DFT results

Compound  Symmetry  System  Method  Remark  Result
FeCu<sub>2</sub>GeSe<sub>4</sub>  Fmm2  gallium dopant on a germanium site (GaGe), substituted fraction x = 1/4  r²SCAN  -  density of electronic states g(E) within roughly 0.4 eV on either side of the Fermi level 0.402 states/eV per atom; near-E<sub>F</sub> spin polarization -1.64 %; total spin magnetic moment of the cell 0.135 Bohr magnetons; largest atomic spin magnetic moment 3.417 Bohr magnetons
Al<sub>2</sub>PtRh  Cmmm  neutral aluminum-on-platinum antisite defect (AlPt), 32-atom simulation cell  rVV10  -  density of electronic states g(E) within roughly 0.4 eV on either side of the Fermi level 0.344 states/eV per atom
Pt5Ni3Cu8  C2/m  Au substituting for Pt (site 1 of 3), 1 in 15  r²SCAN  -  density of electronic states g(E) within roughly 0.4 eV on either side of the Fermi level 0.693 states/eV per atom
InZnAuBa  R3m  neutral interstitial nitrogen (N<sub>i</sub>), 32-atom simulation cell  r²SCAN+D3(BJ)-ATM  -  density of electronic states g(E) within roughly 0.4 eV on either side of the Fermi level 0.511 states/eV per atom
IrRuYSi<sub>2</sub>  I-4m2  -  HSE12s  -  density of electronic states g(E) within roughly 0.4 eV on either side of the Fermi level 0.274 states/eV per atom
HfPd2In  P4/mmm  Ag substituting for In, under +1.6% of biaxial strain in the (001) plane (on the ordered crystal's own axes), 10% Ag  HSE06  -  density of electronic states g(E) within roughly 0.4 eV on either side of the Fermi level 0.364 states/eV per atom
HfNi2Si2  I4/mmm  Mn substituting for Ni, 1 in 10  HSE06  -  density of electronic states g(E) within roughly 0.4 eV on either side of the Fermi level 0.344 states/eV per atom
Co<sub>5</sub>Ir  Cm  neutral iridium-on-cobalt antisite defect (IrCo) (site 4 of 5), 36-atom simulation cell  r²SCAN  -  density of electronic states g(E) within roughly 0.4 eV on either side of the Fermi level 0.847 states/eV per atom; near-E<sub>F</sub> spin polarization -51.11 %; total spin magnetic moment of the cell 55.8 Bohr magnetons; largest atomic spin magnetic moment 1.966 Bohr magnetons
SnSc<sub>2</sub>Mg  P4/mmm  -  r²SCAN  -  density of electronic states g(E) within roughly 0.4 eV on either side of the Fermi level 0.905 states/eV per atom
Pd<sub>2</sub>Ti  I4/mmm  -  LDA  -  density of electronic states g(E) within roughly 0.4 eV on either side of the Fermi level 0.668 states/eV per atom
WNbTa<sub>6</sub>C<sub>8</sub>  Immm  neutral vacancy on the tantalum sublattice (VTa) (site 3 of 3), 32-atom simulation cell  GGA-PBEsol  -  density of electronic states g(E) within roughly 0.4 eV on either side of the Fermi level 0.320 states/eV per atom
Al<sub>5</sub>W  P6<sub>3</sub>22  cobalt dopant on a tungsten site (CoW), 25% Co doping  LDA+SOC  -  density of electronic states g(E) within roughly 0.4 eV on either side of the Fermi level 0.328 states/eV per atom
Ru<sub>2</sub>BaGe<sub>2</sub>  Fddd  neutral ruthenium self-interstitial (Ru<sub>i</sub>), 30-atom simulation cell  rev-vdW-DF2  -  density of electronic states g(E) within roughly 0.4 eV on either side of the Fermi level 0.484 states/eV per atom
Sn<sub>3</sub>InAu<sub>2</sub>  P-6m2  -  HSE06  -  density of electronic states g(E) within roughly 0.4 eV on either side of the Fermi level 0.406 states/eV per atom
La2Ag3CuAl4  P-4m2  neutral Cu-on-Ag antisite (4-fold site), 40-atom cell  GGA-PBEsol  -  density of electronic states g(E) within roughly 0.4 eV on either side of the Fermi level 0.653 states/eV per atom
Rb2Mo3As3  P-6m2  K substituting for Rb (site 1 of 2), 1 in 8  BEEF-vdW  -  density of electronic states g(E) within roughly 0.4 eV on either side of the Fermi level 0.565 states/eV per atom
MoVTa<sub>2</sub>C<sub>2</sub>  P3m1  manganese dopant on a vanadium site (Mn<sub>V</sub>), substituted fraction x = 1/4  r²SCAN+rVV10  doubtful: the average over energy may be far from the value at the Fermi level itself, and can even change the other way  density of electronic states g(E) within roughly 0.4 eV on either side of the Fermi level 0.447 states/eV per atom
NiZnAl4  Fddd  -  TM  -  density of electronic states g(E) within roughly 0.4 eV on either side of the Fermi level 0.302 states/eV per atom
NbTa<sub>2</sub>HfC<sub>4</sub>  Pmm2  zirconium dopant on a tantalum site (ZrTa) (site 2 of 2), substituted fraction x = 1/8  GGA-PBEsol  -  density of electronic states g(E) within roughly 0.4 eV on either side of the Fermi level 0.308 states/eV per atom
Al<sub>4</sub>Pd<sub>3</sub>PtSr<sub>2</sub>  P-4m2  -  optPBE-vdW  -  density of electronic states g(E) within roughly 0.4 eV on either side of the Fermi level 0.497 states/eV per atom
TiAg2Al  Fm-3m  -  GGA-PBEsol  -  density of electronic states g(E) within roughly 0.4 eV on either side of the Fermi level 0.692 states/eV per atom
ordered Mg<sub>0.5</sub>Hg<sub>0.5</sub>SnSe<sub>2</sub>  P2/m  neutral magnesium-on-tin antisite defect (MgSn) (site 1 of 2), 32-atom simulation cell  SG4  -  density of electronic states g(E) within roughly 0.4 eV on either side of the Fermi level 0.190 states/eV per atom
AgZn5Ga4  R-3m  neutral N interstitial, 40-atom cell  r²SCAN+SOC  -  density of electronic states g(E) within roughly 0.4 eV on either side of the Fermi level 0.275 states/eV per atom
Al<sub>4</sub>MgSr  P-3m1  silver dopant on a magnesium site (AgMg), substituted fraction x = 1/9  HSE06  doubtful  density of electronic states g(E) within roughly 0.4 eV on either side of the Fermi level 0.387 states/eV per atom